DFT results

We ran DD-RSH-CAM on interstitial Pt in B4C [Cm] and found that its d<sub>NN</sub>(Pt–B) at q = +2 is 1.97 Å, its d<sub>NN</sub>(Pt–B) at q = +1 is 1.96 Å, its d<sub>NN</sub>(Pt–B) at q = 0 is 2.01 Å and its d<sub>NN</sub>(Pt–B) at q = -2 is 1.99 Å.